Computed values

* a free-standing (100) film of 6 cation layers cut from polar orthorhombic (Pca21) ZrO2, polar axis c, 1×2 cell, bare, doped with 1 Nb for Zr and 1 N for O per 51 Å² cell, dopants in the second cation layer: LDA on r²SCAN+rVV10 geometries (remark: not checked against measurements) solution energy (taking up monoclinic NbON and giving off monoclinic ZrO2) 0.504 eV per Nb, change on doping in the vacuum-level step (face near the dopants minus far face) -0.14 eV